Compound	Space group	Method	Result
LaRhPdIn2	P4/nmm	r2SCAN	ωp 3.94 eV; RMS Fermi velocity 4.84 ×10⁵ m/s; interconnect figure of merit ρλ 16.9 ×10⁻¹⁶ Ω m²; lowest plasma frequency ωp 3.36 eV; maximum plasma frequency 4.20 eV; ρλ product along the best axis 14.5 ×10⁻¹⁶ Ω m²
monoclinic YAgCsBr6	C2	HSE06	calculated energy gap 1.20 eV
La2AgAlTe5	Cmc21	HSE06	calculated minimum vertical gap between the valence and conduction bands 1.38 eV; calculated SOC-corrected band gap 1.15 eV; calculated direct band gap with SOC 1.27 eV
tetragonal ZnIr3Y2Ge4	P-4m2	r2SCAN	Ge 4s orbital occupancy per atom 1.4; germanium 4s band centre (filled states only, Fermi level at zero) -9.58 eV; Ge 4p orbital occupancy per atom 3.0; germanium 4p band centre (filled states only, Fermi level at zero) -3.96 eV
Ba2NiRhSi2	P-4m2	r2SCAN+rVV10	modulus of the nickel nuclear quadrupole coupling e²Qq/h 4.80 MHz; highest NQR transition frequency for Ni 2.40 MHz; principal component of the electric field gradient at the rhodium site -2.88 ×10²¹ V/m²; Rh quadrupolar asymmetry parameter ηQ 0.00; principal component of the electric field gradient at the silicon site -0.88 ×10²¹ V/m²; Si quadrupolar asymmetry parameter ηQ 0.82
tetragonal CeSbS	P4/nmm	r2SCAN+rVV10	shortest Ce–S distance 2.86 Å; nearest-neighbour spacing d(Sb–Sb) 2.93 Å
orthorhombic Ag2S (disilver sulfide)	Cmcm	r2SCAN	elastic constant C44 5.2 GPa; elastic constant C55 8.4 GPa; elastic constant C66 8.5 GPa
Ba2Ag3In6	P-62m	r2SCAN	ωp 2.98 eV; RMS Fermi velocity 4.90 ×10⁵ m/s; interconnect figure of merit ρλ 28.8 ×10⁻¹⁶ Ω m²; lowest plasma frequency ωp 2.31 eV; maximum plasma frequency 3.99 eV; ρλ product along the best axis 14.9 ×10⁻¹⁶ Ω m²